Simulation summary

Within r²SCAN, O_i near the SiO2/Si0.75Ge0.25(001) interface, Si0.75Ge0.25 strained to Si (0.1 Å from interface 1 inside Si0.75Ge0.25, charge-dependent bonding: 2 Si at 0, 2 Si at -2) (remark: one site in one model; shallow levels aren't counted) is found to have a charge state stable throughout the band gap of Si0.75Ge0.25 of 0.00 e.